First-principles data

Task: estimate the ωB97M(2)//PBE0-D3(BJ) result for the gas-phase reaction MoO2I2 + H2 → MoO2HI + HI (remark: not checked against measurements).
Answer: enthalpy of reaction at 298 K 136.6 kJ mol⁻¹

Q: What does CCSD(T)//PBE0-D3(BJ) give for the gas-phase reaction Al(C2H5)2F → Al(C2H5)2 + F (remark: not checked against measurements)?
A: The enthalpy of reaction at 298 K is 669.4 kJ mol⁻¹.

Task: estimate the ωB97M-V//ωB97X-D3(BJ) result for the gas-phase reaction HfCpCl3 + B(OH)(OSiH3)2 → Hf(OB(OSiH3)2)CpCl2 + HCl (second reactant: a molecular model of boron's hydroxyl; surface modeled: silica) (remark: not checked against measurements).
Answer: ΔH_rxn at 298 K 9.3 kJ mol⁻¹, reaction Gibbs free energy (T = 100 °C, p = 1 bar) 22.7 kJ mol⁻¹, reaction Gibbs free energy (T = 200 °C, p = 1 bar) 27.3 kJ mol⁻¹, reaction Gibbs free energy (T = 300 °C, p = 1 bar) 31.9 kJ mol⁻¹ and reaction Gibbs free energy (T = 400 °C, p = 1 bar) 36.6 kJ mol⁻¹

Q: What does ωB97M-V//ωB97X-D3(BJ) give for the bimolecular gas-phase exchange SnCl4 + BH3 → SnHCl3 + BH2Cl (remark: not checked against measurements)?
A: The ΔH_rxn at 298 K is -31.3 kJ mol⁻¹, the reaction Gibbs free energy (T = 100 °C, p = 1 bar) is -41.4 kJ mol⁻¹, the reaction Gibbs free energy (T = 200 °C, p = 1 bar) is -44.3 kJ mol⁻¹, the reaction Gibbs free energy (T = 300 °C, p = 1 bar) is -47.2 kJ mol⁻¹ and the reaction Gibbs free energy (T = 400 °C, p = 1 bar) is -50.1 kJ mol⁻¹.

Q: What does ωB97M(2)//PBE0-D3(BJ) give for the gas-phase reaction SiF3(NEtMe) → SiF3(NHMe) + C2H4 (remark: not checked against measurements)?
A: The enthalpy of reaction at 298 K is 79.3 kJ mol⁻¹.

Task: estimate the PW6B95-D3(BJ)//ωB97X-D3(BJ) result for the gas-phase reaction HfCl4 + SiF(OH)(OSiH3)2 → Hf(OSiF(OSiH3)2)Cl3 + HCl (second reactant: a molecular model of a silanol beside a fluoride; surface modeled: silica) (remark: not checked against measurements).
Answer: ΔH_rxn at 298 K -16.2 kJ mol⁻¹

Task: estimate the ωB97M(2)//PBE0-D3(BJ) result for the gas-phase reaction GaCl2(OiPr) → GaHCl2 + Me2CO (remark: not checked against measurements).
Answer: enthalpy of reaction at 298 K 95.8 kJ mol⁻¹

Task: estimate the CCSD(T)//PBE0-D3(BJ) result for the gas-phase reaction SiH3(OSiH3) → SiH2 + SiH3(OH) (remark: not checked against measurements).
Answer: enthalpy of reaction at 298 K 327.5 kJ mol⁻¹

Q: What does ωB97M-V//ωB97X-D3(BJ) give for the gas-phase reaction Al(CH3)3 + B(OH)(OSiH3)2 → Al(OB(OSiH3)2)(CH3)2 + CH4 (second reactant: a molecular model of boron's hydroxyl; surface modeled: silica) (remark: not checked against measurements; the new group bends back onto the metal, which a surface may not allow)?
A: The ΔH_rxn at 298 K is -160.0 kJ mol⁻¹, the reaction Gibbs free energy (T = 100 °C, p = 1 bar) is -144.2 kJ mol⁻¹, the reaction Gibbs free energy (T = 200 °C, p = 1 bar) is -139.8 kJ mol⁻¹, the reaction Gibbs free energy (T = 300 °C, p = 1 bar) is -135.2 kJ mol⁻¹ and the reaction Gibbs free energy (T = 400 °C, p = 1 bar) is -130.6 kJ mol⁻¹.

Task: estimate the PBE0-D3(BJ)//ωB97X-D3(BJ) result for gas-phase silyl group transfer between SiH2I2 and SiH4 producing SiH3SiHI2 and H2 (remark: not checked against measurements).
Answer: ΔH_rxn at 298 K -4.6 kJ mol⁻¹

Task: estimate the PW6B95-D3(BJ)//ωB97X-D3(BJ) result for the gas-phase reaction SiH2Cl2 + HI → SiH2ClI + HCl.
Answer: ΔH_rxn at 298 K 15.8 kJ mol⁻¹

Task: estimate the ωB97M-V//ωB97X-D3(BJ) result for the bimolecular gas-phase exchange TiBr4 + Al(CH3)2Cl → TiBr3Cl + Al(CH3)2Br (remark: not checked against measurements).
Answer: ΔH_rxn at 298 K 0.2 kJ mol⁻¹, reaction Gibbs free energy (T = 100 °C, p = 1 bar) -5.2 kJ mol⁻¹, reaction Gibbs free energy (T = 200 °C, p = 1 bar) -6.8 kJ mol⁻¹, reaction Gibbs free energy (T = 300 °C, p = 1 bar) -8.5 kJ mol⁻¹ and reaction Gibbs free energy (T = 400 °C, p = 1 bar) -10.3 kJ mol⁻¹

Task: estimate the r2SCAN-D4//PBE0-D3(BJ) result for the gas-phase reaction Si(NHEt)(NMe2)3 → SiH(NMe2)3 + HN=CHMe (remark: not checked against measurements).
Answer: enthalpy of reaction at 298 K 159.1 kJ mol⁻¹

Q: What does r2SCAN-D4//PBE0-D3(BJ) give for the gas-phase reaction ZnBr2 + HF → ZnFBr + HBr (remark: not checked against measurements)?
A: The enthalpy of reaction at 298 K is 70.3 kJ mol⁻¹.

Q: What does r2SCAN-D4//ωB97X-D3(BJ) give for gas-phase abstraction from NbCl5 by CH3 to form NbCl4 and CH3Cl (remark: the same calculation in ωB97M-V missed its lab check on transition metals' reaction enthalpies)?
A: The ΔH_rxn at 298 K is -29.1 kJ mol⁻¹.

Task: estimate the optB88-vdW//PBE0-D3(BJ) result for the gas-phase reaction Al(dmap)I2 → Al(CH3)I2 + CH3N(CH3)CH2CHO (dmap: 1-dimethylamino-2-propoxide) (remark: not checked against measurements).
Answer: enthalpy of reaction at 298 K 276.5 kJ mol⁻¹

Task: estimate the ωB97M(2)//PBE0-D3(BJ) result for the gas-phase reaction SiH4 + NH3 → SiH3(NH2) + H2.
Answer: enthalpy of reaction at 298 K -29.1 kJ mol⁻¹

Task: estimate the PBE0-D3(BJ) result for the gas-phase reaction PH2(NHMe) → PH + MeNH2 (remark: not checked against measurements).
Answer: enthalpy of reaction at 298 K 207.5 kJ mol⁻¹ and ΔS of reaction at T = 298 K and p = 1 bar 143 J/(mol K)

Q: What does ωB97M-V//PBE0-D3(BJ) give for the gas-phase reaction SnH3(OEt) → SnH2 + EtOH (remark: not checked against measurements)?
A: The enthalpy of reaction at 298 K is 92.4 kJ mol⁻¹, the Gibbs free energy change of the reaction at 298 K and 1 bar is 48 kJ mol⁻¹, the Gibbs free energy change of the reaction at 500 K and 1 bar is 16 kJ mol⁻¹ and the Gibbs free energy change of the reaction at 700 K and 1 bar is -15 kJ mol⁻¹.

Task: estimate the PBE0-D3(BJ) result for the gas-phase reaction Ir(acac)(cod) → Ir(acac) + cod (acac: acetylacetonate, cod: 1,5-cyclooctadiene) (remark: not checked against measurements).
Answer: enthalpy of reaction at 298 K 491.6 kJ mol⁻¹ and molar reaction entropy at 298 K, 1 bar 214 J/(mol K)

Q: What does PBE0-D3(BJ)//ωB97X-D3(BJ) give for SiH4 oxidative addition at Ir(Me-amd)(CO) forming IrH(Me-amd)(SiH3)(CO) in the gas phase (Me-amd: N,N'-dimethylacetamidinate) (remark: the same calculation in ωB97M-V missed its lab check on transition metals' reaction enthalpies)?
A: The ΔH_rxn at 298 K is -241.4 kJ mol⁻¹.

Q: What does r2SCAN-D4//ωB97X-D3(BJ) give for gas-phase silyl group transfer between SiF4 and SiH4 producing SiH3SiF3 and HF (remark: not checked against measurements)?
A: The ΔH_rxn at 298 K is 157.6 kJ mol⁻¹.

Q: What does ωB97M-V//ωB97X-D3(BJ) give for the gas-phase protolysis CoCp(CO)2 + HCl → CoCl(CO)2 + CpH (remark: this method missed its lab check on transition metals' reaction enthalpies)?
A: The ΔH_rxn at 298 K is 25.4 kJ mol⁻¹, the reaction Gibbs free energy (T = 100 °C, p = 1 bar) is 2.6 kJ mol⁻¹, the reaction Gibbs free energy (T = 200 °C, p = 1 bar) is -3.2 kJ mol⁻¹, the reaction Gibbs free energy (T = 300 °C, p = 1 bar) is -8.9 kJ mol⁻¹ and the reaction Gibbs free energy (T = 400 °C, p = 1 bar) is -14.4 kJ mol⁻¹.

Task: estimate the PW6B95-D3(BJ)//ωB97X-D3(BJ) result for the gas-phase abstraction MoOCl3 + H → MoOCl2 + HCl (remark: the same calculation in ωB97M-V missed its lab check on transition metals' reaction enthalpies).
Answer: ΔH_rxn at 298 K -101.0 kJ mol⁻¹